DFT results

DFT (PBEsol) predicts that ordered Mg₀.₇₅Zn₀.₂₅O (C2/m, #12) has a theoretical VBM–CBM gap of 3.18 eV.